Computed values

SG4 predicts that a (110)-oriented Hf₂TiNi surface (P4/mmm) (6.6 Å thick layer) (remark: doubtful: it includes the strain energy of another functional's geometry) has a surface energy σ of 2.0 J m⁻².